DFT results

With r2SCAN+D3(BJ), we obtain for a (112̄0)-oriented hexagonal Nb₂BAs surface [P6₃/mmc, #194] (8.4 Å film) an electronic DOS in a window of about ±0.2 eV centered on the Fermi energy of 0.513 states/eV per atom. Calculations on the (010) surface of PtAuAg2 [C2/m] (4.2 Å film) with DFT-r2SCAN (remark: doubtful) yield an electronic DOS in a window of about ±0.2 eV centered on the Fermi energy of 0.474 states/eV per atom. With DFT-PBEsol, we obtain for a (001) film of SrPtIn (about 14 Å thick (on the ordered crystal's own axes), with Au for the outermost Pt) an electronic DOS in a window of about ±0.2 eV centered on the Fermi energy of 0.566 states/eV per atom. With DFT-PBEsol, we obtain for a (101) thin film of Ti₃TaMn₂ (about 11 Å thick (on the ordered crystal's own axes)) an electronic DOS in a window of about ±0.2 eV centered on the Fermi energy of 1.012 states/eV per atom, a spin polarisation in the vicinity of the Fermi level of -6.95 % and a maximum local spin moment of 2.946 μ_B. With vdW-DF3-opt1, we obtain for Mo2SiGe3 [Cm] an electronic DOS in a window of about ±0.2 eV centered on the Fermi energy of 0.185 states/eV per atom. Calculations on a (100)-oriented tetragonal LaBi₃ surface [I4/mmm, #139] (11.8 Å film) with DFT (LDA) yield an electronic DOS in a window of about ±0.2 eV centered on the Fermi energy of 0.621 states/eV per atom. Calculations on a (100)-oriented tetragonal MgPtIn surface [I4mm, #107] (15.6 Å film) with r2SCAN+SOC yield an electronic DOS in a window of about ±0.2 eV centered on the Fermi energy of 0.259 states/eV per atom. Calculations on SrCoGe2 [R-3m] with DFT-r2SCAN yield an electronic DOS in a window of about ±0.2 eV centered on the Fermi energy of 0.561 states/eV per atom, a mean carrier speed at the Fermi energy of 4.176 10⁵ m/s, a spin polarisation in the vicinity of the Fermi level of -46.70 % and a maximum local spin moment of 1.026 μ_B. Calculations on the (101) surface of Sr2Ag [I4/mcm] (7.9 Å film) with DFT-r2SCAN yield an electronic DOS in a window of about ±0.2 eV centered on the Fermi energy of 0.716 states/eV per atom. Calculations on a (112̄0) thin film of FePt₂Au (about 8 Å thick, with Li for the outermost Au) with DFT (LDA) yield an electronic DOS in a window of about ±0.2 eV centered on the Fermi energy of 0.817 states/eV per atom, a spin polarisation in the vicinity of the Fermi level of -33.89 % and a maximum local spin moment of 3.095 μ_B. Calculations on tetragonal NbIr₅Ga₄ [P4/mmm, #123] with DFT-HSE06 yield an electronic DOS in a window of about ±0.2 eV centered on the Fermi energy of 0.210 states/eV per atom. Calculations on a (110)-oriented orthorhombic Mg₄La₂PtAg surface [Amm2, #38] (3.9 Å film) with r2SCAN+D3(BJ) yield an electronic DOS in a window of about ±0.2 eV centered on the Fermi energy of 0.835 states/eV per atom. With r2SCAN+SOC, we obtain for hexagonal Zr₃PtPd₂Al₃ [P6̄2m, #189] an electronic DOS in a window of about ±0.2 eV centered on the Fermi energy of 0.658 states/eV per atom. Calculations on a (110)-oriented cubic CaLaZnIn surface [F4̄3m, #216] (8.0 Å film) with DFT-PBEsol (remark: doubtful) yield an electronic DOS in a window of about ±0.2 eV centered on the Fermi energy of 0.631 states/eV per atom. With TASK, we obtain for tetragonal Ca₃Ag₂Zn [P4/mmm, #123] an electronic DOS in a window of about ±0.2 eV centered on the Fermi energy of 0.671 states/eV per atom. With DFT-PBEsol, we obtain for a (010) thin film of LaIrAl (about 8 Å thick (on the ordered crystal's own axes), with In for the outermost Al) an electronic DOS in a window of about ±0.2 eV centered on the Fermi energy of 0.789 states/eV per atom. Calculations on Hf2Rh2Au [P4/mbm] with optB86b-vdW (remark: doubtful) yield an electronic DOS in a window of about ±0.2 eV centered on the Fermi energy of 0.769 states/eV per atom. Calculations on the (100) surface of MgInAl [P4/nmm] (6.2 Å film) with DFT-r2SCAN (remark: doubtful) yield an electronic DOS in a window of about ±0.2 eV centered on the Fermi energy of 0.387 states/eV per atom. Calculations on a (0001)-oriented hexagonal Ag₃In surface [P6₃/mmc, #194] (9.5 Å film) with SCAN+rVV10 yield an electronic DOS in a window of about ±0.2 eV centered on the Fermi energy of 0.343 states/eV per atom. Calculations on a (112̄0) thin film of RuAgCu₂ (about 8 Å thick) with MS1 yield an electronic DOS in a window of about ±0.2 eV centered on the Fermi energy of 0.613 states/eV per atom and a spin polarisation in the vicinity of the Fermi level of 8.74 %. With v2-sregTM, we obtain for a (100)-oriented orthorhombic BaPd₂Al surface [Pmmn, #59] (8.6 Å film) an electronic DOS in a window of about ±0.2 eV centered on the Fermi energy of 0.484 states/eV per atom. With DFT-r2SCAN, we obtain for the (110) surface of TaWSi4 [P4/mmm] (9.1 Å film) an electronic DOS in a window of about ±0.2 eV centered on the Fermi energy of 0.570 states/eV per atom. With SG4, we obtain for the (100) surface of BaRhPtIn2 [P4/nmm] (9.3 Å film) an electronic DOS in a window of about ±0.2 eV centered on the Fermi energy of 0.440 states/eV per atom. Calculations on a (100)-oriented tetragonal CeFe₂P₂ surface [I4/mmm, #139] (7.6 Å film) with DFT-r2SCAN yield an electronic DOS in a window of about ±0.2 eV centered on the Fermi energy of 1.111 states/eV per atom. Calculations on a (001)-oriented tetragonal MgRh₄Ge₆ surface [I4̄2m, #121] (4.5 Å film) with optPBE-vdW (remark: doubtful) yield an electronic DOS in a window of about ±0.2 eV centered on the Fermi energy of 0.761 states/eV per atom. With DFT-r2SCAN, we obtain for tetragonal Zr₄AgZn [P4/mmm, #123] an electronic DOS in a window of about ±0.2 eV centered on the Fermi energy of 0.750 states/eV per atom. Calculations on a (110)-oriented tetragonal La₂PAs surface [P4/mmm, #123] (6.0 Å film) with WC yield an electronic DOS in a window of about ±0.2 eV centered on the Fermi energy of 0.070 states/eV per atom. With DFT-HSE06, we obtain for a (110)-oriented tetragonal Ca₅RhPd₄ surface [P4/mmm, #123] (7.4 Å film) (remark: doubtful) an electronic DOS in a window of about ±0.2 eV centered on the Fermi energy of 0.302 states/eV per atom. With r2SCAN+SOC, we obtain for tetragonal YFeIrSi₂ [I4̄m2, #119] an electronic DOS in a window of about ±0.2 eV centered on the Fermi energy of 0.414 states/eV per atom. With DFT-HSE06, we obtain for a (112̄0)-oriented hexagonal IrB₃ surface [P6₃/mmc, #194] (5.8 Å film) (remark: doubtful) an electronic DOS in a window of about ±0.2 eV centered on the Fermi energy of 0.173 states/eV per atom. With DFT-r2SCAN, we obtain for a (112̄0)-oriented hexagonal Hf₂GaC surface [P6₃/mmc, #194] (8.1 Å film) an electronic DOS in a window of about ±0.2 eV centered on the Fermi energy of 0.648 states/eV per atom. Calculations on a (110)-oriented cubic ScAgCuIn surface [F4̄3m, #216] (11.5 Å film) with DFT-r2SCAN yield an electronic DOS in a window of about ±0.2 eV centered on the Fermi energy of 0.508 states/eV per atom.